DFT results

Sr2B2S5 in P1; SevenNet-0 (machine-learned potential); E_form: -1.20 eV atom⁻¹